GAM gives CsNa2CuO2 (I4/mmm) a ΔEf of -0.88 eV per atom.